Fe5Sn [Cmmm, #65] / TM (remark: doubtful: it includes the strain energy of another functional's geometry) / E_f 0.05 eV per atom
InGaPAs [P3m1, #156] / DFT-HSE06 / E_f -0.38 eV per atom